R-3c TeO3(01-12) on R-3m GaGeTe(0001) | r²SCAN+rVV10 with HSE06 band edges | VBO (TeO3 − GaGeTe): -2.77 eV | CBO (TeO3 − GaGeTe): -0.42 eV
trigonal ZrSe2(0001)/rhombohedral AlF3(10-11) stack | r²SCAN+rVV10 with HSE06 band edges | VBO (ZrSe2 − AlF3): 7.95 eV | CBO (ZrSe2 − AlF3): -1.95 eV